Computed values

Task: estimate the GGA-PBEsol result for Sr4Al2InPbBi8 [Pmm2] (remark: doubtful: the cell and its end members may not have kept one structure).
Answer: energy of mixing from Sr2AlInBi4 and Sr2AlPbBi4 in the Pmma structure -1.754 meV/atom